DFT-r2SCAN gives ordered Mg0.5Zn0.5S [P-4m2] an energy per atom referenced to the R3m structure of -2.67 meV/atom.